{"formula": "O vacancy near the interface of amorphous Al2O3 on monolayer WSe2", "case": "at a depth of 1.7 Å in amorphous Al2O3 from interface 1", "xc": "HSE06+D3(BJ)", "remark": "one site in one model; one charge is only metastable; this method missed its lab check", "thermodynamic charge transition level ε(+1/0) relative to the valence band maximum of monolayer WSe2 [eV]": -0.08}
{"formula": "V_W near the h-BN/1L-WSe2 interface", "case": "in monolayer WSe2, 3.2 Å from interface 2, coordinated by 6 Se", "xc": "HISS", "remark": "one site in one model; includes a wider rearrangement of the stack; not converged with the cell's size; the same calculation in HSE06 missed its lab check", "thermodynamic charge transition level ε(+1/0) relative to the valence band maximum of monolayer WSe2 [eV]": 0.03}
{"formula": "O vacancy near the interface of amorphous HfO2 on monolayer WSe2", "case": "4.6 Å from interface 1 in a-HfO2, coordinated by 4 Hf", "xc": "TASK", "remark": "one site in one model; one charge is only metastable; a lower structure may be missing; the same calculation in HSE06 missed its lab check", "thermodynamic charge transition level ε(+2/+1) relative to the valence band maximum of monolayer WSe2 [eV]": 2.09, "thermodynamic charge transition level ε(+2/0) relative to the valence band maximum of monolayer WSe2 [eV]": 1.85}